Calculated properties

isolated slab with 6 metal-atom layers built from bulk P21/c ZrO₂ in the (001) orientation, 2x1 cell, bare film, Ce-doped at 1 Zr sites, cell area 54 Å², dopants at the surface cation sites / LDA on r2SCAN+rVV10 geometries (remark: not checked against measurements) / solution energy (taking up fluorite CeO2 and giving off monoclinic ZrO2): -0.277 eV per Ce / change on doping in the vacuum-level step (face near the dopants minus far face): -0.50 eV